Calculated properties

| crystal | space group | case | method | remark | result |
|---|---|---|---|---|---|
| TiNi3Al2 | P-3m1 | - | PET-OMat-S (machine-learned potential) | - | elastic constant C44 53.87 GPa |
| trigonal MnZnOTe(11-20) surface | P3m1, trigonal | thickness t = 5.9 Å | PBE | - | electron affinity 4.11 eV |
| rhombohedral ordered InAs0.4Sb0.6(11-20) surface | R3m, rhombohedral | thickness t = 9.0 Å | PBEsol | - | electron affinity 3.95 eV |
| tetragonal ordered Mg0.5Zn0.5O(110) surface | P4/mmm, tetragonal | thickness t = 4.2 Å | PBEsol | - | electron affinity 3.36 eV |
| hexagonal Co3Si(0001) surface | P63/mmc, hexagonal | thickness t = 5.9 Å | PBE | doubtful: it includes the strain energy of another functional's geometry | surface energy 2.30 J/m² |
| orthorhombic W2MoReS8 | Pmm2, orthorhombic | neutral tungsten vacancy (site 2 of 2), 24 atoms per supercell, pure elements as reference | PET-OMat-S (machine-learned potential) | doubtful: it includes the strain energy of another functional's geometry | formation energy 5.72 eV |
| fluorite calcium fluoride(111) surface | - | thickness t = 12.5 Å | HSE06 | - | electron affinity 1.08 eV |
| cubic CuAlCr4S8 | F-43m, cubic | neutral sulfur vacancy (next to 3 Cr and 1 Cu), 28 atoms per supercell, pure elements as reference | PBE | - | formation energy 2.96 eV |
| orthorhombic PtPdSi2(010) surface | Pmc21, orthorhombic | thickness t = 12.2 Å | revPBE | doubtful: it includes the strain energy of another functional's geometry | surface energy 1.75 J/m² |
| ordered Sn1.5Ge1.5H | - | ultrathin sheet, F substitution at the outermost H sites | HSE06 | doubtful: the step to a band edge, which was taken from another method's bands, may not hold here | calculated band gap 0.00 eV |
| hexagonal SiO2 (silicon dioxide) | P6322, hexagonal | neutral silicon vacancy, calculated in a cell of 36 atoms | PBE+D3(BJ) | - | net spin moment of the cell 4 μB; largest spin moment on one atom 0.723 μB |
| orthorhombic ordered Ga0.75Al0.25Sb | Pmm2, orthorhombic | neutral gallium vacancy (site 2 of 2), 32 atoms per supercell, pure elements as reference | PBE | doubtful: it includes the strain energy of another functional's geometry | formation energy 1.57 eV |